When a neutral Cd-on-Hg antisite in Cs4HgCdTe2 (R-3m) (under -2% of biaxial strain in the (0001) plane ({111} on the underlying cubic axes), 32-atom cell, from the pure elements) is calculated with PET-OMat-S+D3(BJ) (machine-learned potential), the ΔE_f is 0.6 eV.